We ran r2SCAN on Y2Sc3Ni2 (space group C2/m) and found that its ΔEf is -0.2 eV atom⁻¹.
When PdAu3In (space group Cmcm) is calculated with r2SCAN, the ΔEf is -0.3 eV atom⁻¹.
We ran r2SCAN on Ti3Mo2Ga (space group Cmmm) and found that its ΔEf is -0.3 eV atom⁻¹.
We ran r2SCAN+rVV10 on AlTeS3 (space group P21/c) and found that its ΔEf is -0.6 eV atom⁻¹.